First-principles data

With r²SCAN, we obtain for the 119Sn Mössbauer parameters of SnZn₁₂Au₆ in R3̄m a Sn Mössbauer shift δ (w.r.t. CaSnO₃ or SnO₂) of 2.91 mm/s, a QS(Sn) of 1.85 mm/s, a Sn-site Vzz of -22.3 ×10²¹ V/m² and a η of the EFG at Sn of 0.00. Calculations on InHfCo₂ in P4/mmm with r²SCAN yield a largest spin magnetic moment in an atom-centered sphere of 1.36 μ_B.